Calculated properties

crystal & space group & system & lab value & theory & result \\
\hline
NaBiTi2O6 & P4mm & at a pressure of 2 GPa & Na0.5Bi0.5TiO3 (alloy, rhombohedral perovskite, R3c) at ambient pressure: density = 6.01 g/cm³ (ceramic, X-ray density, powder XRD Rietveld) & DFT (LDA) & cell parameter a 5.373 angstrom; unit-cell parameter c 3.979 angstrom; density 6.125 g/cm^3; mean nearest-neighbour distance 1.953 angstrom; shortest O–X distance (X in the first shell) 1.770 angstrom; longest O bond length in the first coordination shell 1.927 angstrom \\
Ru4RhCoAl6 & P4mm & +0.75% (001) biaxial strain & - & PET-OMat-S (machine-learned potential) & volume per atom 13.4 Å3/atom \\
TaWGeSi3 & Amm2 & - & - & DFT-PBEsol & volume per atom 14.3 Å3/atom \\
SrPbSbI & Pmm2 & cell parameters taken from SrPbAsI & - & HSE06@PBE & theoretical bandgap energy 0.73 eV \\
Cd2As2O7 & C2/m & cell parameters taken from Zn2As2O7 & - & HSE06@PBE & theoretical smallest valence-to-conduction band gap at the same k-point 4.405 eV \\
Ga3AlP4 & Amm2 & -1.5% biaxial strain in the (001) plane & - & GFN1-xTB (tight binding) & volume per atom 21.9 Å3/atom \\
LaPt3B & P6/mmm & +1.6% biaxial strain in the (0001) plane, other dimensions held & - & LDA+SOC & density of states N(E) averaged over approximately EF ± 0.2 eV 0.469 states/eV per atom \\
Ga8Te2Se5S & Pm & - & - & hybrid DFT (HSE06) & theoretical smallest valence-to-conduction band gap at the same k-point 1.369 eV \\